one-shot HSE06 on r2SCAN+rVV10 orbitals and geometries predicts that a slab model of the orthorhombic Pca21 Hf$_{0.5}$Zr$_{0.5}$O$_{2}$ (101) surface (free-standing, 6 cation layers) (polarization along the c axis, alternating Hf/Zr layers, OH⁻ added to the positive side and H⁺ to the negative side, 1 of each per 37 Å² surface cell) (remark: not checked against measurements; sensitive to the arrangement of H; the k-mesh can miss a band edge) has an ionisation potential at the positive polar surface of 6.98 eV, a VBM depth below the vacuum level of the negative polar face of 6.95 eV, an E$_{ea}$ (positively polarised face) of 1.44 eV, an electron affinity χ of the negatively poled surface of 1.40 eV and a calculated band gap (counting any surface states) of 5.54 eV.